Computed values

formula; space group; theory; calculated band gap [eV]
MgCd3O4; Pm-3m, No. 221; LDA; 0.00